Calculated properties

At the Stillinger-Weber (force field) level, Hg3Zn4Te7 (space group R3m) (R3m order with 29% unlike pairs) shows an E_rel (reference: R3m ordering, 43% unlike pairs) of -0.033 meV per atom.
According to PET-MAD-S 1.6 (machine-learned potential), Ta2Nb2SiC2 (space group R3m) (14% unlike-species pairs, R3m ordering) has an E_rel (reference: R3m ordering, 43% unlike pairs) of -0.665 meV per atom.
At the HSE level, Al2Ga2BP5 (space group R3m) (29% unlike-species pairs, R3m ordering) shows an E_rel (reference: R3m ordering, 43% unlike pairs) of 1.608 meV per atom.